{"compound": "cubic Al3Zr", "system": "partner: Al(001)", "method": "r²SCAN+rVV10", "work of adhesion to Al(001) (r2SCAN+rVV10) [J m⁻²]": 2.40, "ratio of work of adhesion to work of cohesion for the interface with Al(001) (DFT, r2SCAN+rVV10)": 0.98}
{"compound": "Hf2LiRh", "space_group": "Fm-3m", "method": "GGA-PBEsol", "K0 [GPa]": 133}